formula	symmetry	theory	remark	excess enthalpy over a mechanical mixture of P6322 SiO2 and P6322 SnO2 [meV atom⁻¹]
ordered Sn0.25Si0.75O2	P3, trigonal	r2SCAN	doubtful: the cell and its end members may not have kept one structure	8.535